Calculations on Al3In2N4As (#160) with PET-OMAD-S (machine-learned potential) yield a minimum optical phonon frequency ω_min at the Γ point (imaginary modes negative) of 17.46 cm⁻¹.

Calculations on Li2Mg2InGaO6 (C2) with DFT (PBEsol) yield a minimum optical phonon frequency ω_min at the Γ point (imaginary modes negative) of 159.9 cm⁻¹.

Calculations on Ga2AgLa (#166) with HSE12s yield a minimum optical phonon frequency ω_min at the Γ point (imaginary modes negative) of 83.15 cm⁻¹.

Calculations on ZnPd6Nb (#123) with DFT (PBEsol) yield a minimum optical phonon frequency ω_min at the Γ point (imaginary modes negative) of 107.9 cm⁻¹, a 300 K lattice-scattering resistivity in the basal plane of 16.13 uOhm cm, a c-axis ρ_e-ph at 300 K of 33.52 uOhm cm, an electron-phonon interaction constant lambda of 0.189 and an electronic MFP λ_e (T = 300 K) of 14.29 nm.

With HSE06 hybrid DFT, we obtain for Pd3Sc2Mg (#123) (uniaxial strain ε = +2.4% along [110]) a minimum optical phonon frequency ω_min at the Γ point (imaginary modes negative) of 76.43 cm⁻¹.

Calculations on W2Pd2TiHf (#44) (uniaxial strain ε = +1.5% along [010]) with DFT (PBEsol) yield a minimum optical phonon frequency ω_min at the Γ point (imaginary modes negative) of -38.70 cm⁻¹.

With r2SCAN meta-GGA, we obtain for B20 NiSi (P213) a minimum optical phonon frequency ω_min at the Γ point (imaginary modes negative) of 122.0 cm⁻¹.

Calculations on MoNi5 (Cmmm) with HSE06 hybrid DFT yield a minimum optical phonon frequency ω_min at the Γ point (imaginary modes negative) of 159.8 cm⁻¹.

With DFT (PBEsol), we obtain for In4ZnMgO8 (#216) (uniaxial strain ε = -2.25% along [111]) a minimum optical phonon frequency ω_min at the Γ point (imaginary modes negative) of 75.35 cm⁻¹, a κ_l,avg (300 K) of 17.16 W/(m K), a lattice thermal conductivity perpendicular to the c axis at 300 K of 17.25 W/(m K), a c-axis lattice thermal conductivity at 300 K of 17.00 W/(m K) and a direction-averaged lattice contribution to the thermal conductivity at 300 K with every element isotopically pure of 17.27 W/(m K).

Calculations on Al4As3Sb (Amm2) with r2SCAN meta-GGA yield a minimum optical phonon frequency ω_min at the Γ point (imaginary modes negative) of 61.98 cm⁻¹, a κ_l,avg (300 K) of 49.16 W/(m K) and a direction-averaged lattice contribution to the thermal conductivity at 300 K with every element isotopically pure of 49.97 W/(m K).

With MACE-MPA-0 (machine-learned potential), we obtain for MnGaSn (I4mm) (remark: not the ground state; doubtful: it relaxed to a cell whose proportions differ from the given one's by over 8%) a minimum optical phonon frequency ω_min at the Γ point (imaginary modes negative) of 70.15 cm⁻¹.

With HSE06 hybrid DFT, we obtain for Sc4Pb3O9 (#148) (using the Ba3Sc4O9 cell parameters) a minimum optical phonon frequency ω_min at the Γ point (imaginary modes negative) of -128.0 cm⁻¹.

Calculations on Ca4N2ClI (#166) (biaxial ε_∥ = -1.2%, (11-20) plane) with DFT (PBEsol) yield a minimum optical phonon frequency ω_min at the Γ point (imaginary modes negative) of 67.21 cm⁻¹.

With r2SCAN meta-GGA, we obtain for Mg3ZnSi2O8 (Cm) (+3% uniaxial strain along [001]) a minimum optical phonon frequency ω_min at the Γ point (imaginary modes negative) of 81.00 cm⁻¹.

With MACE-MPA-0 (machine-learned potential), we obtain for Ge2Si (Fm-3m) a minimum optical phonon frequency ω_min at the Γ point (imaginary modes negative) of 109.9 cm⁻¹.

With DFT (PBEsol), we obtain for Ag3Bi (Pmmn) a minimum optical phonon frequency ω_min at the Γ point (imaginary modes negative) of 40.95 cm⁻¹.

Calculations on CdPb4STe4 (#166) (biaxial ε_∥ = -0.8%, (0001) plane) with PET-OMAD-S (machine-learned potential) yield a minimum optical phonon frequency ω_min at the Γ point (imaginary modes negative) of 31.19 cm⁻¹.

Calculations on PbGe4S2Se3 (R3m) with r2SCAN meta-GGA yield a minimum optical phonon frequency ω_min at the Γ point (imaginary modes negative) of 31.61 cm⁻¹.

With r2SCAN meta-GGA, we obtain for SrBO3 (#1) a minimum optical phonon frequency ω_min at the Γ point (imaginary modes negative) of 67.84 cm⁻¹, an average ε_∞ of 2.686 and a long-wavelength index of refraction (isotropic average) of 1.639.

Calculations on InKO2 (#194) with r2SCAN meta-GGA yield a minimum optical phonon frequency ω_min at the Γ point (imaginary modes negative) of 54.77 cm⁻¹, a κ_l,avg (300 K) of 10.15 W/(m K), a lattice thermal conductivity perpendicular to the c axis at 300 K of 12.35 W/(m K) and a direction-averaged lattice contribution to the thermal conductivity at 300 K with every element isotopically pure of 10.23 W/(m K).

Calculations on RuMn2Cr (#225) with DFT-LDA (remark: doubtful) yield a minimum optical phonon frequency ω_min at the Γ point (imaginary modes negative) of 128.4 cm⁻¹.

Calculations on Lu3NbO7 (Cmcm) (on the lattice of La3NbO7) with DFT (PBEsol) yield a minimum optical phonon frequency ω_min at the Γ point (imaginary modes negative) of -127.5 cm⁻¹, an average ε_∞ of 5.040 and a long-wavelength index of refraction (isotropic average) of 2.245.

With DFT (PBEsol), we obtain for Ti3HfGe2 (#107) a minimum optical phonon frequency ω_min at the Γ point (imaginary modes negative) of 104.5 cm⁻¹.

Calculations on AuPt2Hf (#123) (using the HfPt2Ni cell parameters) with HSE06 hybrid DFT yield a minimum optical phonon frequency ω_min at the Γ point (imaginary modes negative) of 115.5 cm⁻¹.

Calculations on AuZrCaLi (#216) with DFT (PBEsol) yield a minimum optical phonon frequency ω_min at the Γ point (imaginary modes negative) of 83.17 cm⁻¹.

Calculations on Sn3PtBa (#107) with MACE-MPA-0 (machine-learned potential) yield a minimum optical phonon frequency ω_min at the Γ point (imaginary modes negative) of 55.62 cm⁻¹.

With r2SCAN meta-GGA, we obtain for KVOBr3Cl (P1) (+0.75% biaxial strain in the (001) plane) a minimum optical phonon frequency ω_min at the Γ point (imaginary modes negative) of 51.16 cm⁻¹.

With DFT-LDA, we obtain for Ag4CdCaS4 (#12) a minimum optical phonon frequency ω_min at the Γ point (imaginary modes negative) of 19.93 cm⁻¹.

With HSE06+D3, we obtain for F (C2/m) (at 4.5 GPa) a minimum optical phonon frequency ω_min at the Γ point (imaginary modes negative) of 98.84 cm⁻¹.

With HSE06 hybrid DFT, we obtain for zirconium orthogermanate (ZrGeO4) (#88) (ε_biax = +1.5% in the (001) plane, all other strains zero) a minimum optical phonon frequency ω_min at the Γ point (imaginary modes negative) of 170.0 cm⁻¹.

Calculations on NiAs-type scandium monotelluride (#194) (biaxial ε_∥ = +2%, (11-20) plane) with MACE-MPA-0 (machine-learned potential) yield a minimum optical phonon frequency ω_min at the Γ point (imaginary modes negative) of 102.8 cm⁻¹.

With DFT (PBEsol), we obtain for Sn2Si3C4Ge (#156) (uniaxial strain ε = +1% along [11-20]) a minimum optical phonon frequency ω_min at the Γ point (imaginary modes negative) of 68.00 cm⁻¹.